DFT results

crystal	space group	case	theory	remark	isotropic ¹⁷⁷Hf hyperfine coupling a [MHz]	axial ¹⁷⁷Hf hyperfine coupling b (A∥ = a + 2b) [MHz]
monoclinic hafnium oxide	P2_1/c, No. 14	substitutional Pd impurity at the Hf site (Pd_Hf), charge +1, spin 1/2, about C1 symmetry, nucleus: Hf with 7 O at 2.04 to 2.26 Å, 4.73 Å from the atom with the most spin	DD-PBE0 on HSE06 geometries	hardly checked against measurements for such a metal; the isotropic part lacks core polarization	0.34	0.59
HZO	Pc, No. 7	substitutional W impurity at the Hf site next to a substitutional F impurity at the O site (W_Hf–F_O), polar orthorhombic phase, Hf and Zr in alternate (001) planes, charge -1, spin 1, on the O site with 2 Hf and 1 Zr at a mean 2.11 Å, about C1 symmetry, nucleus: Hf with 7 O at 2.06 to 2.21 Å, 3.18 Å from the atom with the most spin	r2SCAN on HSE06 geometries	hardly checked against measurements for such a metal; the isotropic part lacks core polarization	0.78	0.56
HfSiO4	I41/amd	Sn on Hf's site, charge -1, spin 1/2, about D2d symmetry, nucleus: Hf with 8 O at 2.08 to 2.27 Å, 6.59 Å from the atom with the most spin, mean of 4 alike	DD-PBE0 on HSE06 geometries	this charge is never the stable one; the isotropic part lacks core polarization	2.84	0.16